At the DFT-r2SCAN level, orthorhombic Sr2LaCu2GaO7 (Ima2, No. 46) shows a number of 4s electrons per gallium atom in filled states of 0.5, a DOS-weighted average of E − E_VBM over occupied Ga 4s states of -5.90 eV, a number of 4p electrons per gallium atom in filled states of 0.8, a DOS-weighted average of E − E_VBM over occupied Ga 4p states of -3.54 eV, a number of 2p electrons per oxygen atom in filled states of 5.1 and a DOS-weighted average of E − E_VBM over occupied O 2p states of -2.75 eV.